Simulation summary

According to r²SCAN+rVV10, the band of the bend of SiH bonded to three Si (4 modes per cell) at the reacting site before the step SiH3* → SiH* + H2(g) (at two bonded surface atoms (Si-SiH3 and Si-H)) on otherwise H-terminated Si(110) (1.3 nm² surface cell) has a harmonic wavenumber (intensity-weighted mean) of 629 cm-1 and a harmonic wavenumber with D in place of H of 470 cm-1.

At the r²SCAN+rVV10 level, the band of the antisymmetric deformation of CH3 bonded to Si (6 modes per cell) at the reacting site after the step O-H* + SiMe3(NMe2) → O-SiMe3* + HNMe2 on dried amorphous SiO2 surface exposing strained silicon atoms and bearing 1.4 free OH groups per square nanometer (1.5 nm² surface cell) (remark: such values missed their lab check in r2SCAN+rVV10; one small patch, and a learned potential made the glass; the product may have lower forms) shows a harmonic wavenumber (intensity-weighted mean) of 1448 cm-1 and a harmonic wavenumber with D in place of H of 1045 cm-1.

At the rev-vdW-DF2 level, the band of the antisymmetric N-H stretch of weakly hydrogen-bonded NH2 bonded to Si (7 modes per cell) at the reacting site before the step N-H* + MoCl5 → N-MoCl4* + HCl on (0001)-oriented β-Si3N4 with 6.0 NH2 and 6.0 NH surface species per nm² (1.5 nm² surface cell) (remark: such values missed their lab check in r2SCAN+rVV10) shows a harmonic wavenumber (intensity-weighted mean) of 3491 cm-1.

At the r2SCAN meta-GGA level, a pair made of Ge on the Al site and the H interstitial in alpha-aluminium oxide (#167) (charge 0, C3 symmetry, local vibrational mode: the highest of 2, mainly a stretch of Ge-H) shows a harmonic wavenumber of 2354 cm-1 and a harmonic wavenumber (D in place of the defect's H) of 1677 cm-1.

According to rev-vdW-DF2, the band of the Hf-Cl stretch of Cl bonded to Hf (one mode per cell) at the reacting site after the step (O)2HfCl2* + H2O → (O)2HfCl(OH)* + HCl (earlier: HfCl4 binds at O-H and loses Cl as HCl, then the grafted group loses Cl as HCl to another O-H) on hydroxylated monoclinic HfO2(-111), with 2.3 terminal OH and 2.3 bridging OH per nm² (1.3 nm² cell) (remark: such values missed their lab check in r2SCAN+rVV10; the product may have lower forms; less sure, as it couples to atoms that were held) has a harmonic wavenumber of 360 cm-1.